[r2SCAN meta-GGA] KNa3I4 (Pm-3m, no. 221) (remark: doubtful: it includes the strain energy of another functional's geometry): mixing energy relative to NaI and KI in the Fm-3m structure = 29.73 meV atom⁻¹
[PET-OMAD-S (machine-learned potential)] KNaI2 (P4/mmm, no. 123): mixing energy relative to NaI and KI in the Fm-3m structure = 27.17 meV atom⁻¹